First-principles data

formula  space group  system  functional  density of states within about 0.2 eV of the Fermi level [states/eV per atom]
orthorhombic TiNbGe4  F222, orthorhombic  (110) surface plane, 4.3 Å thin film  DFT-r2SCAN  0.514